[HSE06] Pt3Rh3Al2 [Pmmm], with the lattice vectors of Pt3Cu3Al2: computed band gap = 0.00 eV